[HSE06 with spin–orbit coupling] Pb2KBr5 (space group I4/mcm), mobile electrons: thermopower S with 1e+18 carriers/cm³ at 300 K = -516 uV/K, thermopower S with 1e+19 carriers/cm³ at 300 K = -319 uV/K, thermopower S with 1e+20 carriers/cm³ at 300 K = -135 uV/K, thermopower S with 1e+21 carriers/cm³ at 300 K = -45 uV/K
[r2SCAN] NiBiIO6 (space group P-31c): square root of the per-axis mean-square displacement (MSD) of Bi at 298 K = 0.079 angstrom, square root of the per-axis mean-square displacement (MSD) of Ni at 298 K = 0.072 angstrom, square root of the per-axis mean-square displacement (MSD) of I at 298 K = 0.060 angstrom, square root of the per-axis mean-square displacement (MSD) of O at 298 K = 0.089 angstrom